Calculated properties

orthorhombic Cd2Zn2SSe3 in Amm2, Bi_Se defect (site 2 of 2), 1-in-12 replacement; DFT-LDA (remark: doubtful: the moment doesn't fit the electron count, so bands are partly filled on this k-mesh); computed highest occupied to lowest unoccupied eigenvalue gap 0.000 eV
Y2CoZn in P4/mmm, (110) surface, 4.8 Å film; r2SCAN meta-GGA; net magnetization 0.01 Bohr magnetons per atom
monoclinic ScIn2GaN4 in Cm; r2SCAN meta-GGA; computed bandgap 1.52 eV
monoclinic Y6As5Bi in C2/m, (010) slab, slab thickness = 18.6 Å; r2SCAN meta-GGA; electronic density of states near the Fermi level (within about 0.2 eV) 0.136 states/eV per atom
monoclinic CsRbSb2S4 in C2, (100) slab, slab thickness = 19.7 Å; HSE06 hybrid DFT; VBM depth below vacuum 4.99 eV
Ag2GaAl4 in R-3m, (11-20) surface, 4.5 Å film; MS-PBEl; electronic density of states near the Fermi level (within about 0.2 eV) 0.343 states/eV per atom
rhombohedral AuCoO2 in R-3m, (11-20) slab, slab thickness = 4.3 Å; r2SCAN+rVV10; surface energy γ 1.63 J/m²
hexagonal Zr3CuAl3Si2 in P-62m; TASK; electronic density of states near the Fermi level (within about 0.2 eV) 0.277 states/eV per atom
monoclinic SnSSe in C2/m, two-dimensional crystal, 2-layer slab; HSEsol; electron affinity χ 5.14 eV
Pd3Cu3In2 in Pmmm, Sn substituting for In, 1 in 8; DFT (PBEsol); energy of substitution 0.04 eV
CdZn5Se4Te2 in Cm; HSE06 hybrid DFT; computed largest energy gap near the Fermi level 1.585 eV; computed highest occupied to lowest unoccupied eigenvalue gap 1.585 eV
Ni5Al3 in Pbam, (100) surface, 12.4 Å film; HSE06 hybrid DFT (remark: doubtful: it includes the strain energy of another functional's geometry); surface energy γ 2.27 J/m²